According to r2SCAN+U, fluorite O2Pu has a closest Pu–O contact distance of 2.34 angstrom.
At the DFT (r2SCAN) level, Ca12Sr3Y (space group P4/mmm) shows a NN Ca–Ca separation of 3.79 angstrom, a closest Ca–Y contact distance of 3.79 angstrom and a closest Sr–Ca contact distance of 4.01 angstrom.
At the r2SCAN+U level, Fe2Mn3O24P6Sb (space group P1) shows a closest P–O contact distance of 1.48 angstrom, a closest Mn–O contact distance of 1.88 angstrom, a closest Sb–O contact distance of 1.92 angstrom and a closest Fe–O contact distance of 2.00 angstrom.
According to DFT (r2SCAN), BiInO6W (space group P-31c) has a closest W–O contact distance of 1.93 angstrom, a closest In–O contact distance of 2.15 angstrom and a closest Bi–O contact distance of 2.38 angstrom.
At the r2SCAN+rVV10 level, AgBa2CuSb2 (space group P-6m2) shows a closest Ag–Sb contact distance of 2.73 angstrom, a closest Cu–Sb contact distance of 2.73 angstrom and a closest Ba–Cu contact distance of 3.58 angstrom.
At the DFT (r2SCAN) level, HfNiZn (space group P-62m) shows a closest Ni–Zn contact distance of 2.43 angstrom and a closest Hf–Ni contact distance of 2.67 angstrom.
At the DFT (r2SCAN) level, CsBe4(BO3)3 (space group Pnma) shows a closest B–O contact distance of 1.34 angstrom, a closest Be–O contact distance of 1.58 angstrom and a closest Cs–O contact distance of 3.09 angstrom.
At the DFT (r2SCAN) level, TiNbFe4 (space group P-3m1) shows a NN Fe–Fe separation of 2.40 angstrom, a closest Ti–Fe contact distance of 2.79 angstrom and a closest Nb–Fe contact distance of 2.84 angstrom.
At the DFT (r2SCAN) level, EuZnSn (space group Pnma) shows a closest Zn–Sn contact distance of 2.76 angstrom and a closest Eu–Zn contact distance of 3.19 angstrom.
At the DFT (r2SCAN) level, Cu2ScSr (space group P4/mmm) shows a NN Cu–Cu separation of 2.59 angstrom, a closest Sc–Cu contact distance of 2.77 angstrom and a closest Sr–Cu contact distance of 3.32 angstrom.
According to DFT (r2SCAN), CuIr2Nb (space group I4/mmm) has a closest Ir–Cu contact distance of 2.70 angstrom and a closest Nb–Ir contact distance of 2.70 angstrom.
At the DFT (r2SCAN) level, BeHgZr (space group Cmcm) shows a NN Be–Be separation of 2.12 angstrom, a closest Be–Hg contact distance of 2.50 angstrom and a closest Zr–Be contact distance of 2.64 angstrom.